Calculated properties

Calculations on a Br atom (bonded to 3 Ir of the surface; Br-surface Ir 2.54 to 2.80 Å) of reacted SiBr4 (split into Br2Si (on Ir and O) and 2 × Br (on Ir)) on Ir(111)-(2×2) with 0.25 ML of O in fcc sites (coverage 0.98 per nm²) with r²SCAN ΔSCF on r²SCAN+rVV10 geometries (remark: not checked against measurements; other products may be lower) yield a Br 3d5/2 binding energy shift relative to Br bonded to Si in gas-phase SiBr4 (work function of the adsorbate-free surface added) of -2.36 eV, a Br 3d5/2 BE shift, initial-state part (adsorbate-free surface WF added, reference: Br bonded to Si in gas-phase SiBr4) of 0.99 eV and a Br 3d5/2 BE shift due to final-state effects, referenced to Br bound to Si in SiBr4 vapor (WF of the adsorbate-free surface added to the BE) of -3.35 eV.